First-principles data

Hf<sub>2</sub>SnSiO<sub>8</sub> (I-4m2) / SevenNet-0 (machine-learned potential) / volume: 12.2 Å³ per atom
SnSSe (C2/m), [010] axis strained uniaxially by +0.5% / PET-OMAD-S+D3(BJ) (machine-learned potential) / volume: 22.4 Å³ per atom
FePdSi<sub>4</sub> (R-3m), biaxially strained by -0.75% in the (0001) plane / PET-OMAD-S (machine-learned potential) / volume: 13.9 Å³ per atom
CdSiSb<sub>2</sub> (P3m1) / PET-MAD-S 1.6 (machine-learned potential) / volume: 31.1 Å³ per atom